Simulation summary

HSEsol run on Hf3Cu in P4/mmm, Mo_Hf (13-fold site), substituted fraction x = 1/24 finished: density of states within about 0.4 eV of the Fermi level = 0.670 states/eV per atom